Compound	Space group	Theory	Result
Zr4InAsN2	P-6m2	r2SCAN	wavelength of the dip in reflectivity 490 nm; dip reflectance 49 %
monoclinic MnO3Sr	#15	r²SCAN+U	effective mass of electrons at an angle of 10° to the normal of the ab plane 1.4 m_0; electron effective mass in a direction tilted 10 degrees from the a axis 5.8 m_0; effective mass of electrons along the crystallographic b axis 12 m_0
orthorhombic DyMnSn2	#55	r2SCAN	atomic volume 23 Å3/atom
hexagonal BSiY	#187	r2SCAN	n(Y 4d) per atom summed over filled states 2.3; occupied Y 4d band center relative to the Fermi level -3.27 eV; n(Si 3p) per atom summed over filled states 2.6; occupied Si 3p band center relative to the Fermi level -4.97 eV; n(B 2p) per atom summed over filled states 2.8; occupied B 2p band center relative to the Fermi level -4.62 eV
tetragonal In5MgNi	#123	r2SCAN	absorption cross section per unit volume of a small sphere in water from 400 to 700 nm 8.8 μm²/μm³; absorption cross section per unit volume of a small sphere in water from 700 to 1350 nm 2.4 μm²/μm³
monoclinic F7LaPt	#14	HSE06	computed smallest valence-to-conduction band separation at the same k-point 4.81 eV; computed band-gap energy (incl. SOC) 4.58 eV; computed direct band gap with SOC 4.58 eV
hexagonal Ge2PdY6	#189	r2SCAN	size of the Ge NMR quadrupolar coupling CQ 11.8 MHz; highest pure quadrupole resonance frequency of germanium 1.96 MHz
orthorhombic Br3ITi2	#31	r²SCAN+U+rVV10	principal EFG component Vzz at the I site -3.62 ×10²¹ V/m²; I quadrupolar asymmetry parameter ηQ 0.92; size of the I NMR quadrupolar coupling CQ 60.1 MHz; highest pure quadrupole resonance frequency of iodine 16.1 MHz
Tl4N2Br5	C2/m	r²SCAN+rVV10	density of states at the Fermi level 0.29 per eV per atom
Cs3MgH5	I4/mcm	r2SCAN	computed VBM–CBM gap 3.0 eV
cubic BaO12Sn4Zn3	#204	r²SCAN shifted to the HSE06 gap	energy at which direct absorption first reaches 10 per micrometre 4.30 eV; coefficient of direct absorption for 589 nm light 0.00 per μm; theoretical maximum power conversion efficiency of a 0.5 μm thick solar cell from direct absorption 1.3 %
C16H26Cl2CoN2O2	P-1	r²SCAN+rVV10	avg. Bader charge (N) -1.22 e; avg. Bader charge (H) 0.14 e; avg. Bader charge (Co) 1.32 e; avg. Bader charge (C) 0.08 e; avg. Bader charge (O) -1.18 e; avg. Bader charge (Cl) -0.73 e
tetragonal Al3AuY2Zn4	#115	r2SCAN	colour parameter L* 77; a* coordinate in CIELAB color space -1; CIELAB yellow-blue coordinate b* 2; chroma C* 2
TiAuSi	Pnma	r2SCAN	Drude plasma energy ħΩ_p 2.41 eV; RMS Fermi velocity 2.44 ×10⁵ m/s; resistivity–mean free path product (ρλ) 21.8 ×10⁻¹⁶ Ω m²; lowest free-carrier plasma energy 2.10 eV; maximum plasma energy ħω_p 2.90 eV; ρλ product along the best axis 15.8 ×10⁻¹⁶ Ω m²
tetragonal Al4Ca2Ir3Zn	#115	r2SCAN	colour parameter L* 82; a* coordinate in CIELAB color space 4; CIELAB yellow-blue coordinate b* 5; chroma C* 6
triclinic C34H24N6O10Zn2	#2	r²SCAN+rVV10	n(C 2p) per atom summed over filled states 2.7; centroid of the occupied C 2p PDOS (E_VBM = 0) -5.16 eV; n(O 2p) per atom summed over filled states 4.8; centroid of the occupied O 2p PDOS (E_VBM = 0) -3.41 eV
orthorhombic BaIn2O4	#62	r2SCAN	K/μ 2.20; longitudinal elastic wave velocity (vl) 5.57 km s⁻¹; transverse wave speed cT 2.96 km s⁻¹; mean sound velocity vm 3.31 km s⁻¹; θ_Debye 407 K; κ_min 1.1 W/m·K
orthorhombic Ca2PdSr	#63	r2SCAN	elastic stiffness C44 10.4 GPa; elastic stiffness C55 18.9 GPa; elastic stiffness C66 17.4 GPa
CeAm2Po3	Immm	r²SCAN+rVV10	average Bader volume of Ce 24.9 Å3; average Bader volume of Am 25.7 Å3; average Bader volume of Po 45.8 Å3
monoclinic C4H6Cl2CuN2O2	#7	r²SCAN+rVV10	elastic stiffness C46 3.1 GPa
Cs2SnI2Br4	I4/mmm	r²SCAN+rVV10	electron effective mass for density of states calculations 0.32 m_0; effective conduction band density of states (300 K) 4.6e+18 per cm³; splitting between the lowest and second-lowest conduction bands 3.94 eV; effective mass (holes) 1.2 m_0; DOS effective mass m*_DOS (holes) 3.2 m_0; 300 K effective density of valence-band states NV 1.4e+20 per cm³
tetragonal Ba2MnPt4Sn3	#115	r2SCAN	n(Sn 5s) per atom summed over filled states 1.6; occupied Sn 5s band center relative to the Fermi level -7.61 eV; n(Sn 5p) per atom summed over filled states 3.0; occupied Sn 5p band center relative to the Fermi level -3.13 eV
orthorhombic NSr2Tl	#63	r²SCAN+rVV10	real part of the relative permittivity at 633 nm 1.6; imaginary permittivity ε″ at 633 nm 6.9
orthorhombic B4Ca2Co3Ir2	#69	r2SCAN	net spin moment 0.0 μB per atom
Cu2NiBS4	I-4	r2SCAN	largest magnetic moment from the spin density integrated over an atomic sphere 1.19 Bohr magnetons
PbCdIn2Br6	P4mm	r²SCAN+rVV10	electron effective mass for density of states calculations 1.0 m_0; effective conduction band density of states (300 K) 2.6e+19 per cm³; splitting between the lowest and second-lowest conduction bands 1.00 eV; effective mass (holes) 0.95 m_0; DOS effective mass m*_DOS (holes) 1.0 m_0; 300 K effective density of valence-band states NV 2.7e+19 per cm³
monoclinic AlCaO5Pa	#15	r2SCAN	E_form -3.5 eV per atom
tetragonal AgNi2Zn9	#123	r2SCAN	imaginary part of the interband dielectric function at 0.5 eV 47; imaginary part of the interband dielectric function at 0.75 eV 14; imaginary part of the interband dielectric function at 1 eV 9.3; imaginary part of the interband dielectric function at 1.25 eV 7.7; imaginary part of the interband dielectric function at 1.5 eV 15; imaginary part of the interband dielectric function at 2 eV 17
tetragonal AgCa2Cu4Ga3	#115	r2SCAN	n(Ga 4p) per atom summed over filled states 2.9; occupied Ga 4p band center relative to the Fermi level -2.54 eV
monoclinic Ba3Bi	#11	r²SCAN+rVV10	density of states at the Fermi level 0.32 per eV per atom
monoclinic Pb4(CO3)Cl6·H2O	#11	r²SCAN shifted to the HSE06 gap+SOC	energy at which direct absorption first reaches 1 per micrometre 4.09 eV; computed absorption threshold measured from the band-gap energy 0.11 eV; energy at which direct absorption first reaches 10 per micrometre 4.40 eV; coefficient of direct absorption for 589 nm light 0.00 per μm; theoretical maximum power conversion efficiency of a 0.5 μm thick solar cell from direct absorption 0.0 %
monoclinic Nb2Te4Ti	#12	r2SCAN	size of the Nb NMR quadrupolar coupling CQ 22.0 MHz; highest pure quadrupole resonance frequency of niobium 3.63 MHz